First-principles data

Q: What does B2GP-PLYP-D3(BJ)//ωB97X-D3(BJ) give for the gas-phase ion-pair formation e⁻ + InMe(NHtBu) → In(NHtBu)⁺ + CH3⁻ + e⁻ (remark: not checked against measurements)?
A: The thermodynamic threshold energy at 0 K is 7.88 eV.

Task: estimate the ωB97X-D3(BJ) result for the gas-phase reaction CoCp(CO) + Si(CH3)(OSiH3)3 → Co(Si(OSiH3)3)(CH3)Cp(CO) (second reactant: a molecular model of a methyl; surface modeled: a low-k organosilicate) (remark: a species has a lower, rearranged form; a species is a high-lying singlet, not what would really form).
Answer: ΔSr(T = 298 K, P = 1 bar) -220.5 J/(mol K) and zero-point energy correction to the reaction enthalpy 11.2 kJ/mol

Q: What does LAK on r2SCAN geometries give for an In atom (bonded to 5 O at 2.05 to 2.28 Å) in amorphous In-Ga-Zn oxide (In:Ga:Zn = 1:2:1) (defect-free, quenched sample 4) (remark: such values missed their lab check, which had only other elements; a learned potential made the glass)?
A: The C_Q(¹¹⁵In) is -232 MHz.

Q: What does scalar-relativistic r2SCAN give for the Be–Br pair (neutral atoms, isolated) (lowest electronic state found, the interaction energy over the bare nuclei's repulsion) (remark: not checked against measurements)?
A: The screening function χ at an internuclear separation of 0.8 Å is 0.0305, the screening function χ at an internuclear separation of 0.9 Å is 0.0226, the screening function χ at an internuclear separation of 1 Å is 0.0163, the screening function χ at an internuclear separation of 1.1 Å is 0.0111, the screening function χ at an internuclear separation of 1.2 Å is 0.00693 and the screening function χ at an internuclear separation of 1.3 Å is 0.00372.

Q: What does transition-state theory on r2SCAN+rVV10 give for Cu on Mo(110)-supported pseudomorphic bilayer Pd (one adatom) (remark: not checked against measurements; the adatom is partly embedded, or the surface buckles under it; probably depends on the cell's size; the added element's arrangement is assumed; the prefactor is assumed, and may be tenfold off)?
A: The rate per path of the adatom exchange mechanism with a surface-layer atom at 25 °C is 0.062 s⁻¹, the rate per path of the adatom exchange mechanism with a surface-layer atom at 100 °C is 36 s⁻¹, the rate per path of the adatom exchange mechanism with a surface-layer atom at 250 °C is 52000 s⁻¹ and the rate per path of the adatom exchange mechanism with a surface-layer atom at 400 °C is 2.9e+06 s⁻¹.

Q: What does harmonic transition-state theory on rev-vdW-DF2 give for AlF* + H* → Al* + HF* on the Al-terminated Al3Ta(110) surface (remark: this method missed its lab check on barriers; a lower path, on which other bonds change too, may exist)?
A: The lg(kf/s⁻¹) at 200 °C, site-normalised, unit coverages is -2.2, the lg(kf/s⁻¹) at 300 °C, site-normalised, unit coverages is 0.4, the lg(kf/s⁻¹) at 400 °C, site-normalised, unit coverages is 2.3 and the log10(k_rev/s⁻¹) at 300 °C, per site at unit coverages is 9.8.

Q: What does RPBE give for a lone Os adatom at an A-type step edge on the Os(0001) surface?
A: The E(step foot) − E(terrace) is -1.365 eV.

Q: What does optB86b-vdW give for a stack of two α-In2Se3-type Ga2S3 quintuple layers in the AbBcA BaCcB configuration with their tetrahedrally coordinated sides at the outer surfaces (sites lettered from the bottom, anions in capitals) (remark: not checked against measurements)?
A: The VB edge position relative to E_vac on the upper side is -5.454 eV and the CBM energy referenced to the top-surface vacuum level is -3.866 eV.